Simulation summary

Cl on C's site next to Ga on Si's site in 4H-SiC (P63mc) (4H polytype, charge -1, spin 1/2, on the hexagonal site of C and the hexagonal site of Si, about C1 symmetry, nucleus: C with 4 Si at 1.84 to 1.89 Å, 1.84 Å from the atom with the most spin) was studied in r2SCAN on HSE06 geometries (remark: in a test radical the isotropic part was over 25% off the all-electron value), where its isotropic ¹³C hyperfine coupling constant equals 26.4 MHz and its ¹³C anisotropic hyperfine parameter b (A∥ = a + 2b) equals 3.02 MHz.
Sr on Zr's site in monoclinic ZrO2 (P21/c) (net spin 1 μB at charge +1 and 0 μB at charge 0) was studied in DD-r2SCAN (remark: the same atoms are lower as another defect), where its ε(1+/0) − E_v equals 1.14 eV and its E_c − ε(1+/0) equals 4.87 eV.
Within DD-RSH-CAM, the point defect Mo_{i} in Al8As7Sb (F-43m) (ordered phase of the alloy) (remark: a lower state may be missing; a further charge may be stable; this method missed its lab check) is found to have a maximum stable charge state, q_max of 2 e and a lowest thermodynamically stable charge state of 0.00 e.
Within DD-r2SCAN, the Ti_{Hf}–N_{i} complex in m-hafnium oxide (net spin moment: 1 μB for charge 0, 0 μB for charge -1) (remark: one charge is never the lowest (negative U)) is found to have an ε(0/1−) − E_v of 3.02 eV and an E_c − ε(0/1−) of 3.56 eV.